We ran r2SCAN with semicore states on an O atom (bonded to 1 Ga and 2 Zn at 1.79 to 2.02 Å) in amorphous InGaZnO4 (cooled at 3 K/ps) (defect-free, quenched sample 7) (remark: such values missed their lab check; a learned potential made the glass) and found that its quadrupole coupling C_Q of ¹⁷O is 4.78 MHz.